Calculated properties

| Formula | System | Functional | Remark | Distance from the projectile to its nearest atom (at 80.7 fs) [Å] | Distance from the projectile to its nearest atom (at 113.7 fs) [Å] | Distance from the projectile to its nearest atom (at 146.6 fs) [Å] | Distance from the projectile to its nearest atom (at 206.5 fs) [Å] | Distance from the projectile to its nearest atom (at 236.5 fs) [Å] |
|---|---|---|---|---|---|---|---|---|
| initially bare Si(100), with buckled dimers (p(2×2)), after adding 13.5 F per nm² | one impact of a neutral 15 eV Ar atom, incident along the normal, on a line that passes 0.72 Å from F 1.0 Å above the top and 1.81 Å from Si 0.2 Å below the top, slab at 0 K, depths below the host's highest atom, negative above it | r²SCAN molecular dynamics | one trajectory, not a mean | 2.43 | 2.68 | 3.00 | 3.17 | 3.43 |